ZrV3Co2 [Fmm2]
functional: PET-OMat-S (machine-learned potential)
remark: doubtful: the cell and its end members may not have kept one structure
ΔE_mix vs. I4/mcm V2Co and I4/mcm Zr2Co: 87.75 meV/atom